Calculations on BaSnF6 in Fm-3m (-0.8% biaxial strain in the (111) plane) with HSE06 hybrid DFT yield a calculated direct band gap of 8.149 eV, a strain-induced change in total energy of 0.340 meV per atom and an avg. in-plane stress (+ = tension) of -0.220 GPa.
Calculations on Lu2ScAlO6 in C2/m with DD-r2SCANH yield a calculated electronic band gap of 6.63 eV.
With DFT (PBEsol), we obtain for Cs3Rb3Bi2 in P3m1 (-0.8% biaxial strain in the (0001) plane) a DOS near E_F (about ±0.2 eV) of 0.519 states/eV per atom, a strain-induced change in total energy of 0.567 meV per atom and an avg. in-plane stress (+ = tension) of -0.204 GPa.
With r2SCAN meta-GGA, we obtain for Ga3Al2AsNP3 in C2221 (+0.5% (001) biaxial strain) a first-shell As bond distance (max.) of 2.466 angstrom and a (001) out-of-plane strain of -0.482 %.
With DFT (PBEsol), we obtain for Ba2CaMgCd2Bi2As2 in Cm a ΔH_f of -0.74 eV/atom.
Calculations on Ba4CoCuSi6 in Fmm2 with SevenNet-0 (machine-learned potential) yield a compression modulus of 54 GPa.
With MACE-MPA-0 (machine-learned potential), we obtain for ScZrTaO6 in P42nm a volume per atom of 12.6 Å³/atom.
Calculations on Ga2O6BrCl in R3m with DFT (PBEsol) yield a C13 of 7.86 GPa, a C33 of 15.68 GPa, a C44 of 7.95 GPa, a Poisson's ratio from the Hill-averaged bulk and shear moduli of 0.245, a speed of sound (longitudinal, polycrystalline) of 2.914 km s⁻¹ and a shear sound speed (polycrystalline) of 1.692 km s⁻¹.
Calculations on CuTa2O6 in Cmmm with r2SCAN meta-GGA yield a maximum spin magnetic moment on a single atom of 0.688 μ_B.
Calculations on C8H8Br4 in P21/c (+0.75% (001) biaxial strain) with HSE06+D3 yield a calculated electronic band gap of 4.58 eV.
Calculations on Ca3CuN2O in P4/mmm (under uniaxial strain of +2% in the [001] direction) with r2SCAN meta-GGA yield a cell length a of 3.476 angstrom, a cell length c of 8.701 angstrom, a D_calc of 3.597 g/cc, a mean NN distance of 2.146 angstrom, a shortest Ca nearest-neighbour distance of 2.380 angstrom and a first-shell Ca bond distance (max.) of 2.542 angstrom.
Calculations on ZnAlNSe in R3m with optPBE-vdW yield a lowest zone-center optical phonon frequency (negative if imaginary) of 97.40 1/cm.
With PET-OMat-S (machine-learned potential), we obtain for LaTlSeTe in P-6m2 (on the lattice of YTlSeTe) a compression modulus of 47 GPa.
With r2SCAN+D3(BJ), we obtain for C7H8P4Te in P21 a hole eff. mass (directional harmonic avg.) of 0.706 m_0.
Calculations on NbGeO4 in Cmmm (+2% (001) biaxial strain) with DFT-LDA yield a calculated electronic band gap of 0.00 eV.
With r2SCAN meta-GGA, we obtain for AgAu4PdSn2 in Pm (Pm order with 67% unlike pairs) a D_calc of 13.69 g/cc, a mean NN distance of 2.792 angstrom, a cell length a of 6.893 angstrom, a unit cell dimension b of 6.765 angstrom, a cell length c of 10.22 angstrom and a β (conventional cell) of 108.9 °.
With SCAN, we obtain for Pt4S in P-421c (under 10 GPa pressure) a DOS near E_F (about ±0.2 eV) of 0.448 states/eV per atom.
With r2SCAN meta-GGA, we obtain for Ba2AuAg3Pb4 in P-4m2 a ΔH_f of -0.38 eV/atom.
Calculations on RbK4CuSb2 in R-3m with DFT (PBEsol) (remark: without LO-TO splitting) yield a highest optical phonon frequency at Γ of 246 1/cm.
With PBEsol+SOC, we obtain for Ba2CePuO6 in Fm-3m a maximum spin magnetic moment on a single atom of 3.558 μ_B and a largest absolute orbital contribution to an atom's magnetic moment of 1.688 μ_B.
Calculations on γ-TiAl in P4/mmm with PET-OMAD-S (machine-learned potential) yield a volume per atom of 15.8 Å³/atom.
With r2SCAN+SOC, we obtain for RuPt4Ni3 in I4/mmm a total magnetic moment per atom of 0.60 μB per atom.
With r2SCAN meta-GGA, we obtain for In4SbAs3Ge4S4 in R3m a DOS near E_F (about ±0.4 eV) of 0.053 states/eV per atom.
Calculations on TiPtAl2 in P4/mmm with MACE-MPA-0 (machine-learned potential) yield a Hill shear modulus of 62.88 GPa, a VRH Young's modulus of 166.0 GPa, a C11 of 229.5 GPa, a C12 of 94.77 GPa, a C13 of 134.2 GPa and a C33 of 199.7 GPa.